Computed values

## strontium nickel molybdate (Sr2NiMoO6) (space group I4/m)
r²SCAN results
shear modulus: 61 GPa
Young's modulus: 162 GPa

## Ca3Ni4B4N3 (space group I4/mmm)
r²SCAN results
shear modulus: 84 GPa
Young's modulus: 212 GPa

## indium germanate (In2Ge2O7) (space group P21/c)
r²SCAN results
shear modulus: 55 GPa
Young's modulus: 146 GPa

## Pd5Cd3 (space group I4/mmm)
r2SCAN+rVV10 results
shear modulus: 44 GPa
Young's modulus: 120 GPa

## HfGa4C4 (space group P-3m1)
r²SCAN results
shear modulus: 120 GPa
Young's modulus: 289 GPa

## chalcopyrite silver aluminium telluride
r²SCAN results
shear modulus: 17 GPa
Young's modulus: 47 GPa

## GeTeSe (space group P21/c)
r2SCAN+D4 results
shear modulus: 6 GPa
Young's modulus: 15 GPa

## Ni3InN (space group Pm-3m)
r2SCAN+rVV10 results
shear modulus: 75 GPa
Young's modulus: 201 GPa

## Ag2SiS3 (space group Cc)
r²SCAN results
shear modulus: 14 GPa
Young's modulus: 39 GPa

## Sr2RhO3 (space group Immm)
r²SCAN results
shear modulus: 66 GPa
Young's modulus: 166 GPa

## MgZn4Te5 (space group P3m1)
r2SCAN+rVV10 results
shear modulus: 21 GPa
Young's modulus: 55 GPa

## BaHg2Tl2 (space group P42/mnm)
r2SCAN+rVV10 results
shear modulus: 13 GPa
Young's modulus: 34 GPa

## In3AlAs4 (space group P-43m)
r2SCAN+rVV10 results
shear modulus: 32 GPa
Young's modulus: 82 GPa

## Y3Mg2Cu3 (space group Cmcm)
r²SCAN results
shear modulus: 21 GPa
Young's modulus: 56 GPa

## niobium monosulfide (NbS) (space group P-6m2)
GGA-PBEsol results
shear modulus: 108 GPa
Young's modulus: 275 GPa

## LiLa3Se4 (space group Pm-3m)
r2SCAN+rVV10 results
shear modulus: 34 GPa
Young's modulus: 88 GPa

## wurtz-stannite AgCd2GaS4
r²SCAN results
shear modulus: 19 GPa
Young's modulus: 51 GPa

## Mg3ZnSe4 (space group P-43m)
r²SCAN results
shear modulus: 20 GPa
Young's modulus: 53 GPa

## MgAs2O6 (space group P-31m)
r²SCAN results
shear modulus: 91 GPa
Young's modulus: 228 GPa

## TlBaAg2Te4 (space group I4mm)
r2SCAN+rVV10 results
shear modulus: 17 GPa
Young's modulus: 44 GPa

## NaTiF4 (space group Pbcn)
r2SCAN+U results
shear modulus: 24 GPa
Young's modulus: 63 GPa

## ZnInON (space group Pca21)
r²SCAN results
shear modulus: 47 GPa
Young's modulus: 127 GPa

## SrMgAg2 (space group Pna21)
r²SCAN results
shear modulus: 15 GPa
Young's modulus: 41 GPa

## tetradymite (Bi2Te2S) (space group R-3m)
r2SCAN+rVV10 results
shear modulus: 19 GPa
Young's modulus: 46 GPa

## magnesium orthogermanate (Mg2GeO4) (space group Pnma)
r2SCAN+rVV10 results
shear modulus: 76 GPa
Young's modulus: 190 GPa
observed: shear modulus 72 GPa (olivine, single crystal, 298 K, isotropic average)

## CuHg2AlTe4 (space group I-42m)
r2SCAN+rVV10 results
shear modulus: 18 GPa
Young's modulus: 49 GPa

## ScAu4In (space group C2/m)
r²SCAN results
shear modulus: 32 GPa
Young's modulus: 88 GPa

## EuBr2 (space group Fm-3m)
r²SCAN results
shear modulus: 12 GPa
Young's modulus: 31 GPa

## rocksalt yttrium monocarbide
r²SCAN results
shear modulus: 66.1 GPa
Young's modulus: 169 GPa

## calcium hexafluoroplatinate (CaPtF6) (space group R-3)
r2SCAN+rVV10 results
shear modulus: 15 GPa
Young's modulus: 38 GPa

## MoNi8 (space group I4/mmm)
r²SCAN results
shear modulus: 98 GPa
Young's modulus: 258 GPa

## Hf4C3O (space group Cmmm)
r²SCAN results
shear modulus: 179 GPa
Young's modulus: 430 GPa